A surface Ta atom (bonded to 10 Ta, and to Cl of the adsorbate; 0.1 Å above the adsorbate-free surface's top heavy atom; one of 9 alike) beside the adsorbed product of the step WCl4* → WCl3* + Cl* (earlier: WCl5 dissociates at its bond to Cl) on uncovered (110) face of tantalum (surface concentration Γ = 0.81 nm⁻²) was studied in r2SCAN+rVV10 (remark: the product may have lower forms), where its smallest bonded Ta–Ta distance equals 2.75 Å, its maximum bond distance r_max(Ta–Ta) equals 3.49 Å and its r(Ta_surf–Cl_ads) equals 2.53 Å.